Task: estimate the r²SCAN result for an O atom (bonded to 2 In, 1 Ga and 1 Zn at 1.81 to 2.42 Å) in amorphous InGaZnO4 of low density (5.53 g/cm³) (defect-free, quenched sample 5) (remark: such values missed their lab check; a learned potential made the glass).
Answer: NQCC C_Q for ¹⁷O 2.34 MHz and quadrupole asymmetry parameter η 0.57